Q: What does HSE06@PBE give for AlGaInN₃ in Cm?
A: The calculated band gap is 2.40 eV.

Task: estimate the PBEsol result for LaIr3GeSi in P6/mmm (-4.5% biaxial strain in the (0001) plane, other dimensions held) (remark: doubtful).
Answer: density of states within about 0.4 eV of the Fermi level 0.292 states/eV per atom

Q: What does PBE give for TiSnPb₂O₆ in R3m ((0001)-plane biaxial strain: +2%)?
A: The strain normal to the (0001) plane is -1.151 %.

Q: What does EAM (force field) give for MgAg2 in Cmcm (at 8 GPa)?
A: The lowest optical phonon at the zone centre (negative if imaginary) is 82.23 cm⁻¹.